Calculated properties

## low-density a-InGaZnO4 (ρ = 5.53 g/cm³), O atom (neighbours Ga at 1.83 Å (which has 4 O), In at 2.03 Å (6 O), In at 2.13 Å (5 O); 3.92 Å from the defect) at interstitial H (charge -1; as H on metal; nearest metals Ga at 1.5 Å, Ga at 2.5 Å, Ga at 2.6 Å, Zn at 3.2 Å and Ga at 3.4 Å)
HSE06 ΔSCF on r2SCAN geometries results
remark: not checked against measurements; a learned potential made the glass; usually not the lowest form at this charge; includes a lasting rearrangement of the glass; without the cell's charged background, about 0.2 eV higher per unit of positive charge
O 1s chemical shift in binding energy, referenced to the average of all O sites in the defect-free film: -0.28 eV